Calculated properties

ReGaSi [P4/nmm, tetragonal] was studied in r2SCAN, where its d_NN(Re–Si) equals 2.53 Å and its d_NN(Ga–Si) equals 2.64 Å.

Within r2SCAN, CsTlO2 [R-3m, rhombohedral] is found to have a bulk elastic modulus of 80 GPa.

Within r2SCAN, La2Sc2CSb2 [I4/mmm, tetragonal] is found to have a C11 of 151 GPa, a C12 of 49.3 GPa, a C13 of 36.0 GPa, a C33 of 129 GPa, a C44 of 27.7 GPa and a C66 of 85.5 GPa.

RbKGeI4 [I4mm, tetragonal] was studied in r2SCAN+rVV10, where its Rb 4p electron count per atom (filled states) equals 6.0, its occupied Rb 4p band center relative to the valence band maximum equals -11.18 eV, its K 3p electron count per atom (filled states) equals 6.0, its occupied K 3p band center relative to the valence band maximum equals -14.28 eV, its Ge 4s electron count per atom (filled states) equals 1.9 and its occupied Ge 4s band center relative to the valence band maximum equals -7.19 eV.

CaS2O3·6H2O [P-1, triclinic] was studied in r2SCAN+rVV10, where its calculated lowest direct bandgap equals 4.84 eV.

Within r2SCAN, MnFeZn [I4mm, tetragonal] is found to have an interband contribution to ε_2 at 3 eV of 11 and an interband contribution to ε_2 at 5 eV of 6.4.

TiPd8Ge2 [C2/m, monoclinic] was studied in r2SCAN, where its R at λ = 450 nm equals 59 %, its R at λ = 550 nm equals 63 %, its R at λ = 633 nm equals 62 % and its R at λ = 650 nm equals 61 %.

Zr5AlPb2 [I4/mcm, tetragonal] was studied in r2SCAN, where its C11 equals 196 GPa, its C12 equals 84.5 GPa, its C13 equals 59.2 GPa, its C33 equals 170 GPa, its C44 equals 47.0 GPa and its C66 equals 67.3 GPa.